DFT results

At the r²SCAN level, a Zn atom (bonded to 3 O; to 4 O without the defect; 3.88 Å from the defect) at an O vacancy holding one H (charge -1; as H on metal; the missing O was bonded to 4 Zn; nearest metals Zn at 1.9 Å, Zn at 1.9 Å, Zn at 2.0 Å, Zn at 2.5 Å and In at 3.0 Å) in non-crystalline In-Zn oxide of metal composition In:Zn = 1:5 (remark: such values missed their lab check; a learned potential made the glass; it may ionize in a larger cell; metals trap two of the electrons, and in HSE06 such forms are almost never as stable as charge +1) shows an electric quadrupole interaction constant C_Q(⁶⁷Zn) of -46.1 MHz and a quadrupolar asymmetry of 0.88.
According to transition-state theory on ωB97M-V//r2SCAN+rVV10, the reaction H(g) + Cl* → HCl(g) (abstraction by a radical) at a surface Si atom on 2×1-reconstructed 3C-SiC(001) surface, otherwise fully H-terminated (H* on an Si next to the site, 1.52 nm² cell) (remark: r2SCAN+rVV10 missed its lab check on barriers) has a log10 of the gas-surface reaction rate in s⁻¹ per free site at a reactant gas pressure of 1 Torr and 1100 °C of 3.1, a log10 of the gas-surface reaction rate in s⁻¹ per free site at a reactant gas pressure of 1 Torr and 1350 °C of 3.5 and a log10 of the gas-surface reaction rate in s⁻¹ per free site at a reactant gas pressure of 1 Torr and 1600 °C of 3.8.
At the HSE06 level, B on Si's site with added H near the interface of pseudomorphic Si0.75Ge0.25 on Si(001) (depth in Si0.75Ge0.25 = 7.6 Å, relative to interface 1) (remark: one site in one model; not checked against measurements) shows a ΔE_rxn for passivation at EF = (EC + EV)/2 of Si0.75Ge0.25 (molecular H2 reservoir, negative = exothermic) of 0.70 eV.
According to ωB97M-V//r2SCAN+rVV10, the reaction GaCl2* + H* → GaCl* + HCl(g) (elimination from an adsorbed fragment; the group's Cl leaves with the other site's H) at two bonded surface atoms (Ga-H and N-GaCl2) on otherwise unpassivated GaN(10-10) surface (1.32 nm² surface cell) (remark: not checked against measurements; the products lie above the transition state; the saddle covers only part of the step; the surface rearranged as it relaxed) has an activation energy of 0.71 eV and an overall energy barrier including desorption (largest rise from any state to a later one) of 1.85 eV.
According to r2SCAN+rVV10, t-phase Hf0.5Zr0.5O2 (space group P42/nmc) with 3.12 cation% Sr and 6.25 cation% Ta (σ = 0, single SQS configuration, Zr15Hf14Ta2SrO64) (remark: not checked against measurements; the tetragonal cell is distorted, and is tetragonal only on average) has a pseudocubic lattice parameter, shortest axis of 5.098 angstrom, a pseudocubic lattice parameter bpc, with apc ≤ bpc ≤ cpc of 5.102 angstrom and a pseudocubic long-axis length of 5.169 angstrom.
At the r²SCAN level, Ge on Si's site next to Te on Si's site in diamond cubic Si in Fd-3m (net spin 1 μB at charge +1 and 0 μB at charge 0) (remark: depends on the cell's size; this method missed its lab check) shows a (+/0) donor level above the valence band of 0.68 eV and a (+/0) donor level below the conduction band of 0.10 eV.
At the r²SCAN level, S on O's site next to Zn on Ga's site in beta-Ga2O3 in C2/m (charge -1, on the O site with 3 Ga at 1.84 to 1.94 Å and the Ga site with 4 O at 1.84 to 1.87 Å) (remark: such values missed their lab check, which had only other elements) shows a Ga 2p ΔBE (initial state, defective minus perfect crystal, 2-atom average at 2.9 Å from the defect center) of -0.15 eV, a Ga 2p ΔBE (initial state, defective minus perfect crystal, 2-atom average at 3.1 Å from the defect center) of -0.44 eV and a Ga 2p ΔBE (initial state, defective minus perfect crystal, 2-atom average at 3.7 Å from the defect center) of -0.27 eV.
According to r2SCAN+rVV10, o-ZrO2 (Pca2₁, polar) with 1.56% of O sites vacant and uncompensated ((111) film, in-plane strain -2% (biaxial), Zr32O63 cell, uniform P → −P via Pbcm, O ions crossing cation planes) (remark: not checked against measurements) has a polarization switching barrier of 103.0 meV per formula unit, an energy difference between the reversed and initial states at fixed dopant positions of 0.2 meV per formula unit, a switched charge density along c divided by two (Ps) of 62.7 μC/cm² and a spontaneous polarisation normal to the film surface, Ps,⊥ of 37.4 μC/cm².
At the PBEsol level, an unsupported 1.84-nm-thick nanosheet with (110) faces, made of Co (cobalt) in Fm-3m (15-atomic-layer-thick film) (remark: a lower magnetic state may have been missed) shows a density of states at the Fermi level of 1.16 states/(eV atom).
At the HSE06 ΔSCF level, an O atom (bonded to 3 Si at 1.81 to 1.84 Å; 0.4 Å from the defect's centre; 2.6 Å into the 4H-SiC from the interface) at a C vacancy (charge 0; 2.2 Å into the 4H-SiC from the interface) in a stack of SiO2/4H-SiC(11-20) stack (remark: atoms' shifts narrowly missed their lab check; one small model of the interface; atoms move off their sites) shows a change in the same atom's O 1s binding energy on introducing the defect of 1.46 eV.
According to RPBE//rev-vdW-DF2, the reaction Hf(N(CH3)2)3(Cp)* + H* → Hf(N(CH3)2)3* + CpH* on Hf/N-terminated HfN(100) (remark: the path may rise further; only an estimate, as no saddle converged) has an Ea relative to separately adsorbed reactants of 2.77 eV.
At the r2SCAN on HSE06 geometries level, a Fe atom occupying an Al lattice site in wurtzite aluminum nitride in P6_3mc (charge 0, spin 5/2, about C3v symmetry, nucleus: Al with 4 N at 1.88 to 1.90 Å, 3.09 Å from the atom with the most spin, mean of 3 alike) (remark: the isotropic part lacks core polarization) shows a ²⁷Al isotropic hyperfine coupling constant of 1.89 MHz and a b(²⁷Al) = (A∥ − A_iso)/2 of 0.69 MHz.
At the r2SCAN ΔSCF on r2SCAN+rVV10 geometries level, a Cl atom (bonded to Si) of intact adsorbed SiMe2Cl2 on Ir(111)-(2×2)-O (θ = 1/4, fcc sites) (0.98 nm⁻² coverage) (remark: its lab check passed, but had no case like this; at best metastable, as a reacted form is lower; the hole is probably overscreened in this small cell) shows a Cl 2p3/2 core-level binding energy relative to EF (calibrated against one experimental peak) of 199.75 eV.
According to rev-vdW-DF2, the reaction Ni(dmap)* → Ni* + dmap* on Al/Ni-terminated NiAl(110) precovered with 5.3 Al(CH3) per nm² (0.94 nm² cell, dmap: 1-dimethylamino-2-propoxide) (remark: this method missed its lab check on clean surfaces' barriers; the saddle has no imaginary mode on a rigid slab; a lower path may have been missed; DFT didn't follow the whole path) has a transition-state energy relative to the adsorbed reactant of 0.44 eV.
According to rev-vdW-DF2 on r2SCAN+rVV10 geometries, the reaction Zn-O + H2 → Zn-H + H-O of one molecule with one Zn-O bond in Zn2SiO4 glass (site: one bond selected for low TS energy, length: 3.4 Å, attacked Zn neighbours: 3 O, leaving O neighbours: 1 Si + 1 Zn, angles to the bond at O: 107°, 120°) (remark: not checked against measurements; a learned potential made the glass; other bonds change too; the search is unsure in glasses with a metal; counted from a lower form of the glass) has a reactant complex energy with respect to the isolated molecule and the empty glass of 0.05 eV.
According to r2SCAN+rVV10, P on Se's site in Ge4SeS3 in P-1 (an ordered alloy) has a net atomic charge of P from Bader analysis, defect charge state 0 of -0.70 e and a net atomic charge of P from Bader analysis, defect charge state -1 of -0.81 e.